DFT results

r2SCAN+rVV10 predicts that AsP₃ in Pm has a formation enthalpy of 0.08 eV per atom.
r2SCAN+rVV10 predicts that Ca2Br3Cl in C2/m has a formation enthalpy of -2.42 eV per atom.
r2SCAN+U predicts that a random alloy of LaTi0.75Pd0.25O3 in Pnma (remark: The cell didn't keep the structure that is given, since its atoms moved up to 1.2 Å from their sites, so its values are those of a distorted form) has a formation enthalpy of -3.33 eV per atom.
DFT-r2SCAN gives a disordered solid solution of AgGaS₀.₂₀₈Se₁.₇₉₂ in I4̄2d a formation enthalpy of -0.55 eV per atom.
DFT-r2SCAN gives a disordered solid solution of Cr₀.₅Ni₀.₅Si in P2₁3 a formation enthalpy of -0.28 eV per atom.
DFT-r2SCAN gives a disordered solid solution of GaN₀.₉₆₄As₀.₀₃₆ in P6₃mc a formation enthalpy of -0.60 eV per atom.
DFT-r2SCAN gives BaV₈O₁₆ in P1̄ a formation enthalpy of -2.76 eV per atom.
r2SCAN+rVV10 gives gallium selenide in C2/m a formation enthalpy of -0.66 eV per atom. When GaSe (phase not stated) is measured, the formation enthalpy is -145 kJ/mol (single crystal, 298.15 K, combustion and synthesis calorimetry).
r2SCAN+U predicts that a disordered solid solution of Sr₂V₀.₁₂₅Ti₀.₈₇₅O₄ in I4/mmm has a formation enthalpy of -3.33 eV per atom.
DFT-r2SCAN gives Gd3Y13O24 in C2 a formation enthalpy of -3.84 eV per atom.
r2SCAN+U+rVV10 gives Cd₂MnBr₆ in P3̄1m a formation enthalpy of -1.12 eV per atom.
DFT-r2SCAN predicts that a random alloy of Nb0.25Ta0.75FeP in Pnma has a formation enthalpy of -0.75 eV per atom.
r2SCAN+U predicts that Fe₂O(BO₃) warwickite in P2₁/c has a formation enthalpy of -1.99 eV per atom.
DFT-r2SCAN gives Sc₄SbS₃ in P6₃/mmc a formation enthalpy of -1.84 eV per atom.
DFT-r2SCAN predicts that a random alloy of Mo3Se2Te2 in R-3 has a formation enthalpy of -0.44 eV per atom.
DFT-r2SCAN gives DySe in Fm-3m a formation enthalpy of -2.02 eV per atom.
DFT-r2SCAN predicts that a disordered solid solution of Sc₅Si₁.₅Ga₁.₅ in P6₃/mcm has a formation enthalpy of -0.70 eV per atom.
DFT-r2SCAN predicts that a disordered solid solution of ScNi₁.₅Pd₀.₅Sn in Fm3̄m has a formation enthalpy of -0.61 eV per atom.
DFT-r2SCAN predicts that a disordered solid solution of Cu₂Cd₀.₂₅Fe₀.₇₅GeSe₄ in I4̄2m has a formation enthalpy of -0.35 eV per atom.
DFT-r2SCAN predicts that fresnoite (Ba₂TiSi₂O₈) has a formation enthalpy of -3.29 eV per atom.
r2SCAN+U predicts that a disordered solid solution of Mo₀.₂₅Mn₀.₇₅O₂ in P4₂/mnm has a formation enthalpy of -1.91 eV per atom.
r2SCAN+rVV10 gives β′-arsenic telluride in P2₁/m a formation enthalpy of 0.01 eV per atom. As measured, As2Te3 (C2/m) has a formation enthalpy of -9 kcal/mol (298 K).
DFT-r2SCAN predicts that a disordered solid solution of Ba₀.₉₆₉Ru₀.₀₃₁O in Fm3̄m has a formation enthalpy of -2.66 eV per atom.
DFT-r2SCAN predicts that Ti2OF5 in I4/mmm has a formation enthalpy of -3.61 eV per atom.